DFT results

When rhombohedral Ga₄AlP₃Sb₂ (R3m) (in the Ga₄AlAs₃Sb₂ lattice) is calculated with r2SCAN, the mean nearest-neighbor separation is 2.476 Å and the avg. NN distance at the P site (4 neighbors) is 2.480 Å.